DFT results

| Formula | Case | Method | Barrier ZPE correction (referenced to the adsorbed initial state) [eV] | Transition-state ZPVE relative to that of the separated reactants [eV] | ΔZPE_ads (before reaction) [eV] | Zero-point energy correction to the reaction energy relative to the separated reactants [eV] |
|---|---|---|---|---|---|---|
| H-terminated Si(100)-(2×1) (one H per dimer atom) | etch step Br2(g) → Br (on a further Si) + Br (on a further Si), with the surface's Si-Si parted, and Si-H formed (the first reaction of Br2 near the Si-Si back bond of (*Si)SiBr3; once the site has reacted with 2 HBr), 1.18 nm² supercell | r²SCAN+rVV10 | 0.01 | 0.02 | 0.01 | 0.02 |